{"compound": "C14 Laves phase ThTc2(0001) slab", "method": "DFT (PBE)", "work function [eV]": 2.8}
{"compound": "barium zinc sulfide (BaZn2S3)", "space_group": "Cmcm", "method": "r2SCAN meta-GGA", "net moment [μB per atom]": 0.0}
{"compound": "magnesium bismuth iodide (Mg2BiI)", "space_group": "I-42d", "system": "H_i defect", "method": "r²SCAN, against HSE06's band edges", "defect's donor level, below the conduction-band bottom [eV]": 0.73, "defect's acceptor level, above the valence-band top [eV]": 0.94, "defect's deepest level, from the nearer band edge [eV]": 0.73}
{"compound": "intermetallic YPt2(110) slab", "space_group": "Fd-3m", "method": "DFT (PBE)", "surface energy [J/m²]": 1.4}
{"compound": "thorium platinum gold germanide (ThPtAuGe2)", "space_group": "I4mm", "system": "(211)-oriented surface", "method": "r²SCAN+rVV10", "surface energy [J/m²]": 1.3}
{"compound": "Ba5Al4Si4H6", "space_group": "R-3m", "method": "r²SCAN+rVV10", "density [g/cm³]": 3.80, "energy above competing phases [meV/atom]": 22, "cohesive energy [eV/atom]": 3.68}
{"compound": "threefold oxygen vacancy next to the dopant in Ti-doped HfO2 at Δμ(O) = −2.8 eV", "method": "r²SCAN (Freysoldt)", "remark": "Fermi level 2 eV below the conduction edge", "formation energy [eV]": 2.86}
{"compound": "intermetallic LaThNi4", "space_group": "P4/nmm", "system": "H_i defect", "method": "r2SCAN meta-GGA", "binding energy of one added H atom [eV]": 0.92, "volume that one added H atom takes up [Å³]": 7.0, "change of the cell's net moment with one H atom added [μB]": 0.00}